At the ωB97X-D3(BJ) level, the gas-phase reaction between MoO2Br2 and HF yielding the addition product MoO(OH)Br2F shows a Hirshfeld charge on the Mo in the first reactant of 0.83 e, a H-F distance (reacting bond in the second reactant) of 0.93 Å and a H-F Mayer bond order (reacting bond in the second reactant) of 0.97.